DFT results

At the rVV10 level, Be2Si2As3P (Pm, monoclinic) (remark: doubtful: it includes the strain energy of another functional's geometry) shows an energy of mixing from BeSiP2 and BeSiAs2 in the R3m structure of 20.05 meV/atom. At the PBEsol level, cubic SnBaO3 (Pm-3m, cubic) shows a shear modulus (Hill average) of 97.75 GPa, a Young's modulus (Hill average) of 241.1 GPa, an elastic constant C11 of 281.6 GPa, an elastic constant C12 of 84.85 GPa and an elastic constant C44 of 97.33 GPa. When SnBaO3 (Pm-3m) is measured, the shear modulus is 99.9 GPa (cubic, ceramic, 298 K, about 95% dense) and the Young's modulus is 244 GPa (cubic, ceramic). At the LDA level, the (001) surface of Ta2NbC3 (Immm) (9.4 Å film) shows a work function of 4.1 eV. According to r²SCAN, a Mo-on-Hf substitution in Hf2Ta2CN3 (P-6m2, hexagonal) (substituted fraction x = 1/8) has a lattice constant a of 3.137 Å, a lattice constant c of 10.64 Å, a mean distance from the doped site to its 6 nearest neighbours of 2.302 Å and a change in volume per atom of -0.663 %.